First-principles data

1. BaCu2S2(101) slab in I4/mmm, tetragonal, outermost layer S, subsurface Cu, from the bulk band edges: DFT (r2SCAN) CBM depth below vacuum 3.87 eV